CdZnTe<sub>2</sub> (P-4m2) by DFT (PBE) (remark: without LO-TO splitting) -> highest Γ-point phonon frequency 163 cm^-1
NbS2 (P-3m1) by rev-vdW-DF2 -> V/N 19.1 Å³ per atom
In2GaAlO6 (P-6m2) by SevenNet-l3i5 (machine-learned potential) -> minimum optical phonon frequency ω<sub>min</sub> at the Γ point (imaginary modes negative) 85.58 cm^-1
HfSnO<sub>4</sub> (Cmmm) by GW (G₀W₀@PBEsol) -> calculated minimum vertical band gap 3.977 eV
SbOBr, nanosheet by HSE06 hybrid DFT -> E<sub>vac</sub> − E<sub>VBM</sub> 6.97 eV
HfTa<sub>2</sub>TiSi<sub>4</sub> (Pmmm), at 10 GPa by r2SCAN+rVV10 -> density of states N(E) averaged over approximately E<sub>F</sub> ± 0.2 eV 0.404 states/eV per atom
CdHgSSe (P3m1), -3% biaxial strain in the (0001) plane, other dimensions held by DFT (PBEsol) -> average nearest-neighbor distance 2.513 Å, shortest center-to-vertex distance in the Cd coordination polyhedron 2.482 Å, longest center-to-vertex distance in the Cd coordination polyhedron 2.571 Å
SnS2 (I-42d) by DFT-LDA -> minimum optical phonon frequency ω<sub>min</sub> at the Γ point (imaginary modes negative) 59.91 cm^-1, average electronic part of the relative permittivity 6.964, static refractive index n(0) averaged over directions 2.639 [expt.: SnS2 (P-3m1): electronic permittivity = 7.6 (in the basal plane, infrared reflectivity), refractive index = 2.16 (along c)]
cubic KCdF<sub>3</sub> by DFT-LDA -> average electron effective mass 0.44 mₑ
Ba<sub>2</sub>ZrTiO<sub>6</sub> (P4/mmm) by DFT (PBEsol) -> V/N 13.6 Å³ per atom
In2Ga2SeTe3 (Pmm2), at 4.5 GPa by SCAN -> density of states N(E) averaged over approximately E<sub>F</sub> ± 0.2 eV 0.365 states/eV per atom
TaMo<sub>7</sub> (C2/m), at 4 GPa by DFT (PBE) -> density of states N(E) averaged over approximately E<sub>F</sub> ± 0.2 eV 0.552 states/eV per atom